Simulation summary

ωB97M-V//ωB97X-D3(BJ) predicts that gaseous MnF (name: manganese monofluoride) (remark: the quintet is spin-contaminated, so the true gap may differ much) has an E$_{elec}$(S=2) − E$_{elec}$(S=3) of 0.23 eV. hybrid DFT (HSE06) predicts that O on N's site next to a vacancy of B in BN [F-43m] (in its lowest form at each charge) (remark: not checked against measurements) has a defect relaxation volume for q = 0 of 0.7 Å^3, a strain derivative of the formation energy in charge state 0 under tensile biaxial strain in the (001) plane of -26 meV/%, a strain sensitivity of the defect formation energy under [110] uniaxial tensile stress, signed minimum over orientations (q = 0) of -42 meV/% and a maximum ∂E$_{form}$/∂ε over orientations, uniaxial tension along [110] with lateral relaxation, charge state 0 of 16 meV/%. LAK with a full core hole on r2SCAN geometries gives an O atom (neighbours In at 2.06 Å (which has 5 O), In at 2.07 Å (6 O), In at 2.12 Å (6 O)) in amorphous form of In$_{2}$O$_{3}$ (defect-free, quenched sample 4, 1 eV broadening, energy scale calibrated to ZnO's measured peak) (remark: not checked against measurements; a learned potential made the glass) a maximum cross-section σ$_{max}$ of the 1st of 2 O K-edge absorption peaks of 0.91 Mb and an O K-edge XANES peak height (absolute cross section, 2nd of 2 peaks) of 0.86 Mb. r2SCAN+rVV10 predicts that the coincidence interface of B20 CoSi(001) with bcc Ta(110) (matched at 6:15 surface cells, rotated by 1°, Ta strained by 2.7% and -3.2%) (remark: not checked against measurements; an idealized interface; the interface was relaxed in a higher electronic state; its electronic or magnetic state is unsure) has an energy per unit area to cleave the CoSi just behind its interfacial layer of 3.73 J m⁻². transition-state theory on optB88-vdW//r2SCAN+rVV10 predicts that the reaction O-H* + Hf(NMe2)4 → O-Hf(NMe2)3* + HNMe2 (Hf(NMe2)4 = tetrakis(dimethylamido)hafnium) at a full inhibitor layer of 1,3-dimethylimidazol-2-ylidene (bound by IMe + H* → C5H9N2*; 0.7 per nm²) on OH-terminated amorphous SiO$_{2}$ (4.1 OH nm⁻²) (1.45 nm² cell, gas at 10 Pa) (remark: not checked against measurements; from a constrained structure, not a true saddle; one patch of a glass that a learned potential made; the slab has a lower form; with estimated vibrations) has an Arrhenius activation energy for reaction from the adsorbed state (250 °C) of 0.53 eV, a decadic logarithm of the rate coefficient in s⁻¹ for reaction out of the adsorbed state at 250 °C of 8.0, a log10 of the back-reaction rate constant in s⁻¹ at 250 °C of -0.4 and a log10 of the probability of reaction per gas-surface collision at 250 °C of -1.3. scalar-relativistic PBE0 gives a single gas-phase pair of neutral S and Rh atoms (lowest electronic state found, relative to the separate atoms) (remark: not checked against measurements) an interaction potential at an internuclear distance of 0.6 Å of 751.3 eV, an interaction potential at an internuclear distance of 0.7 Å of 455.6 eV, an interaction potential at an internuclear distance of 0.8 Å of 279.7 eV, an interaction potential at an internuclear distance of 0.9 Å of 167.1 eV, an interaction potential at an internuclear distance of 1 Å of 99.32 eV and an interaction potential at an internuclear distance of 1.1 Å of 59.20 eV. harmonic transition-state theory on rev-vdW-DF2 predicts that the reaction AlClF* → AlCl* + F* on Al-terminated RuAl(100) (remark: this method missed its lab check on barriers) has a log10 of the forward rate constant in s⁻¹ at 200 °C of 6.5, a log10 of the forward rate constant in s⁻¹ at 300 °C of 7.6, a log10 of the forward rate constant in s⁻¹ at 400 °C of 8.5 and a log10 k$_{b}$ (s⁻¹ per site, unit coverages) at 300 °C of 10.3. RPBE predicts that a near-interface Si dangling bond with three N back-bonds at Si$_{3}$N$_{4}$ on both polar faces of GaN (1.0 Å into the amorphous Si3N4 from interface 2, the N face, (000-1), of GaN against Si3N4, total charge 0, reaction: Si• + H2 → Si-H + H) (remark: one path at one site in one model; the products have a lower arrangement; not checked against measurements) has a barrier height for the reverse reaction of 0.06 eV and a reaction energy of 0.57 eV. r2SCAN+rVV10 predicts that the reaction OH(surface) + HCl(g) → Cl(surface) + H2O(g) on one-OH-one-H-per-dimer Si(100)-(2×1) with all OH on the same side of the row, after 3.4 nm⁻² of the OH is displaced by Cl (1.18 nm² cell) (remark: this method missed its lab check on metals) has a ΔE$_{r}$ averaged over coverage from 0 to this value of -0.19 eV and an average reaction energy from 2.5 per nm² to this coverage of -0.17 eV. DFT (r2SCAN) gives tetragonal (P42/nmc) Hf0.5Zr0.5O2 with In on 12.5% of the cation sites and Nb on 12.5% of the cation sites (stress-free, one quasi-random Hf12Zr12In4Nb4O64 cell) (remark: the same calculation in r2SCAN+rVV10 missed its lab check) an energy referenced to the polar Pca21 structure of 32.7 meV per formula unit. DFT (r2SCAN) predicts that interstitial F in amorphous In-Ga oxide (In:Ga = 3:1) (charge -1, as a fluoride ion, with F bonded to Ga at 2.06 Å, In at 2.15 Å) (remark: a learned potential made the glass) has a maximum harmonic wavenumber ν̃_max of the defect atoms, host held fixed of 362 cm-1 and a net Bader charge of that fluorine atom of -0.80 e. rev-vdW-DF2 predicts that the elementary step Ni(CO)$_{4}$* → Ni(CO)$_{3}$* + CO* on the Al/Ni termination of NiAl(110) in the presence of 22.4 preadsorbed Ni atoms/nm² (0.94 nm² cell) has a r(Ni···C) of the scissile bond in the transition structure of 2.62 Å, an imaginary frequency of the transition state (magnitude, rigid slab) of 126 cm-1, a net adsorbate charge at the transition state from Bader analysis of -1.12 e and a ΔE$_{ZPE}$‡ for the forward reaction of -0.02 eV.